Calculated properties

## cubic BP, As_B defect, charge +1, 1 unpaired electron, no free-carrier scattering, 1e20 defects/cm³
HSE06 (partly with r2SCAN force constants) + T-matrix and Boltzmann transport results
remark: the same calculation in r2SCAN missed its lab check on dopants that give free carriers; leaves out scattering by the defect's spin or reorientation; from a small supercell, whose images affect the defect strongly
average phonon-defect scattering rate at 1.5 THz due to force-constant changes only: 0.099 ns⁻¹
average phonon-defect scattering rate at 2 THz due to force-constant changes only: 0.34 ns⁻¹
average phonon-defect scattering rate at 3 THz due to force-constant changes only: 2.2 ns⁻¹
average phonon-defect scattering rate at 4 THz due to force-constant changes only: 13 ns⁻¹
average phonon-defect scattering rate at 6 THz due to force-constant changes only: 210 ns⁻¹
average phonon-defect scattering rate at 8 THz due to force-constant changes only: 110 ns⁻¹

## CH3NC(CH3)NCH adsorbed on Rh(111)
rev-vdW-DF2 results
remark: some starts fell apart, so it may be short-lived
shortest interfacial C–Rh bond, adsorbate C to surface Rh: 1.98 Å
shortest interfacial N–Rh bond, adsorbate N to surface Rh: 2.06 Å
maximum C-N bond length within the adsorbate: 1.45 Å
C–C bond distance in the adsorbate: 1.50 Å

## gaseous Fe(C4H6)(CO)3⁺, doublet, cation of: (butadiene)tricarbonyliron
ωB97X-D3(BJ) results
minimum Hirshfeld spin population of an individual coordinated CO: 0.00
max Hirshfeld ρ_spin on one CO ligand: 0.03

## Me-amd adsorbed on Al/Co-terminated CoAl(110), Me-amd: N,N'-dimethylacetamidinate
optB88-vdW//rev-vdW-DF2 results
remark: the same calculation in rev-vdW-DF2 missed its lab check
formation energy relative to CH4(g), NH3(g) and H2(g): 2.75 eV

## m-Hf0.5Zr0.5O2 (010) slab in vacuum (P21/c, 6 cation layers), Hf and Zr in alternate planes, at -3% biaxial strain, bare
one-shot HSE06 on r2SCAN+rVV10 orbitals and geometries results
remark: not checked against measurements; the k-mesh can miss a band edge
IE (higher-E_vac face): 9.18 eV
ionisation potential referenced to the lower of the two faces' vacuum levels: 9.14 eV
electron affinity (E_vac − E_C), higher-E_vac face: 3.86 eV
electron affinity of the surface with the lower vacuum level: 3.82 eV
theoretical band gap (counting any surface states): 5.32 eV

## Mn–Kr pair (neutral atoms, isolated), lowest electronic state found, relative to the separate atoms
scalar-relativistic r2SCAN results
remark: not checked against measurements
interaction energy at a separation of 0.6 Å: 844.2 eV
interaction energy at a separation of 0.7 Å: 503.4 eV
interaction energy at a separation of 0.8 Å: 305.5 eV
interaction energy at a separation of 0.9 Å: 187.4 eV
interaction energy at a separation of 1 Å: 118.9 eV
interaction energy at a separation of 1.1 Å: 77.28 eV

## hydroxylated m-ZrO2(-111) slab with 4.5 bridge-bonded OH per nm² of surface, Cl atom (bonded to Hf, and to Zr of the surface; one of 2 alike) of intact adsorbed HfCl4, coverage 0.75 per nm²
HSE06 ΔSCF on r2SCAN+rVV10 geometries results
remark: its lab check passed, but had no case like this; a bond of the surface opens
E_B(Cl 2p3/2) (adsorbate-free surface E_vac = 0, calibrated to one experimental line): 203.56 eV

## the aqueous cleavage of the Si-N bond of Si(CH3)3-NHSiH3 (a cluster model of SiCN) by OH⁻, 3 further explicit waters, etchant at 1 mol/L, associative path
PBE0-D3(BJ)/SMD//B3LYP-D4 results
remark: this method missed its lab check; the change with temperature is unreliable; ωB97M-V's Si-N barriers are far below those from measured etch rates
decadic logarithm of the Eyring–Polanyi rate per bond in s⁻¹ at 80 °C with etchant at 1 mol dm⁻³: -3.2

## C (Fd-3m), Pd_i defect
DD-RSH-CAM results
remark: a lower state may be missing; not converged with the cell's size; less sure for a partly filled d or f shell; this method missed its lab check
double acceptor level (-/2-) above E_v: 5.00 eV
double acceptor level (-/2-) below E_c: 0.56 eV

## amorphous InGaZnO4 (cooled at 3 K/ps), In atom (bonded to 6 O; 3.77 Å from the defect) at interstitial H (charge +1; as a hydroxyl; nearest metals Zn at 2.4 Å, In at 2.6 Å, In at 2.7 Å, Zn at 2.9 Å and Zn at 3.0 Å)
HSE06 on r2SCAN geometries results
remark: such values missed their lab check, which had only other elements; a learned potential made the glass
C_Q (e²qQ/h) of ¹¹⁵In: -146 MHz

## an isolated pair of neutral Li and S atoms, lowest electronic state found, head-on collision, by centre-of-mass energy
scalar-relativistic MP2 results
remark: not checked against measurements; less sure, as one determinant describes the pair poorly
minimum approach distance at an energy of 1000 eV: 0.2217 Å

## AuCu3-type MgPd3, r2SCAN structure
LAK + Boltzmann transport with a constant mean free path results
remark: not checked against measurements
three-axis-averaged transverse orbital Δρ/ρ(0) at Bℓ = 100 T nm (ℓ the mean free path): 2.1 %
three-axis-averaged transverse orbital Δρ/ρ(0) at Bℓ = 1000 T nm (ℓ the mean free path): 46 %
orbital Δρ_∥/ρ_0 averaged over three axes at Bℓ = 100 T·nm: 0.59 %
orbital Δρ_∥/ρ_0 averaged over three axes at Bℓ = 1000 T·nm: 9.3 %

## amorphous HfO2 with 6.7×10¹⁴ OH/cm², inhibitor layer of ethanethiol (bound by EtSH + OH* → C2H5S* + H2O), 1.19 nm² cell, 0.8 molecules per nm²
r2SCAN+rVV10 results
remark: one patch of a glass that a learned potential made
projected vdW area of the molecules per unit surface area, overlaps counted once: 0.17
diameter of the widest gap between adsorbed molecules: 10.0 Å
mean height of the topmost atoms of the molecules above the surface: 2.5 Å

## Si–N scission of a water-solvated silicon nitride cluster (SiF3-N(SiH3)2) by H3PO4 in combination with the H3O⁺ cation, 3 further explicit waters, etchant at 1 mol/L, its parts already together, associative path
r2SCAN-D4/SMD//B3LYP-D4 results
remark: this method missed its lab check; the change with temperature is unreliable; ωB97M-V's Si-N barriers are far below those from measured etch rates
log10(k_Eyring/s⁻¹) per bond at 80 °C with 1 mol/L pre-associated etchant: 6.3
log10(k_Eyring/s⁻¹) per bond at 160 °C with 1 mol/L pre-associated etchant: 5.6

## Ru(10-11)-adsorbed SiN(C(CH3)(NCH3))(CH3)
RPBE//rev-vdW-DF2 results
remark: the same calculation in rev-vdW-DF2 missed its lab check; some starts fell apart, so it may be short-lived
reaction energy of formation from gaseous CH4, NH3, SiH4 and H2: 3.24 eV

## rock salt Al0.75Sc0.25N with Y on 8.33% of the cation sites, stress-free, one quasi-random Al32Sc12Y4N48 cell
r2SCAN+rVV10 results
mean net Bader charge of Al: 2.52 e
mean net Bader charge of Sc: 1.89 e
mean net Bader charge of Y: 1.96 e
mean net Bader charge of N: -2.31 e

## t-HfO2:Ca (P42/nmc) with 3.12% Ca on the cation sublattice and 1.56% charge-compensating V_O on the O sublattice, clamped to the polar phase's (111) plane at +2% biaxial strain, in its own lowest orientation, one quasi-random Hf31CaO63 cell
r2SCAN results
remark: not checked against measurements; the tetragonal cell is distorted, and is tetragonal only on average
theoretical band gap (counting any defect levels): 4.57 eV

## Mg-Hf co-doped wurtzite GaN with 4.17% Mg and 4.17% Hf on the cation sites, stress-free, one quasi-random Ga44Mg2Hf2N48 cell, single domain
LDA results
remark: the same calculation in r2SCAN+rVV10 missed its lab check
d33: 3.7 pm/V
d31: -1.8 pm/V
d15: -3.6 pm/V
substrate-clamped piezoelectric response d33,f along c: 2.62 pm/V

## NbSi2 (P6422), (11-21) surface, outer planes as cut: NbSi/Si/Si/NbSi at depths of 0.0/0.1/1.5/1.6 Å
rev-vdW-DF2 results
remark: not checked against measurements
γ_surf: 2.66 J/m²

## asymmetric 41.0° grain boundary (1 -11 7)/(3 -3 1) (Σ57) in bcc Mo
RPBE results
remark: not checked against measurements
grain boundary energy (γ_gb): 2.05 J/m²

## bare AlN(10-10), C atom (in C2H7Si; bonded to 3 H and Si; one of 2 alike) of reacted SiHMe3 (split into C2H7Si (on Al and N) and CH3 (on Al)), coverage 1.08 per nm²
HSE06 ΔSCF on r2SCAN+rVV10 geometries results
remark: its lab check passed, but had no case like this; other products may be lower
E_B(C 1s) (adsorbate-free surface E_vac = 0, calibrated to one experimental line): 289.18 eV

## aqueous cleavage of the Si-Si bond of SiF-Si at a corner of a ten-atom cage cut from silicon and capped with H, as on a (111) face (a cluster model of silicon) by F⁻, 3 further explicit waters, etchant at 1 mol/L, associative path
ωB97M-V/SMD//B3LYP-D4 results
remark: this method missed its lab check; rough, as its top isn't a saddle; B3LYP-D4 and ωB97M-V disagree, so the saddle may be misplaced
Gibbs energy of activation at 25 °C taken as the largest increase from the reactants or any preceding minimum: 69.8 kJ mol⁻¹
decadic logarithm of the Eyring–Polanyi rate per bond in s⁻¹ at 25 °C with etchant at 1 mol dm⁻³: 0.6
log10 of the dilute-limit bimolecular TST rate constant per bond in M⁻¹ s⁻¹ at 25 °C: 0.6

## the reaction SiH3SiH2SiH2* → SiH3SiH2* + SiH2* on Si-terminated IrSi(011) (axes b < a < c)
rev-vdW-DF2 results
remark: this method missed its lab check; an adsorbate has partly split; a lower path, on which other bonds change too, may exist
energy barrier for the surface reaction from the adsorbed initial state: 0.74 eV

## Si0.5Ge0.5(100)-(2×1), with one H on each dimer atom, band of the umbrella of CH3 bonded to N (mixed with the antisymmetric deformation of CH3 bonded to N; 7 modes per cell) at the reacting site after the step Si-H* + Hf(NMe2)4 → Si-Hf(NMe2)3* + HNMe2, 1.2 nm² cell
r2SCAN+rVV10 results
remark: one random arrangement of the alloy; the product may have lower forms
harmonic freq. (intensity-weighted avg.): 1446 cm-1
harmonic frequency with H replaced by D: 1094 cm-1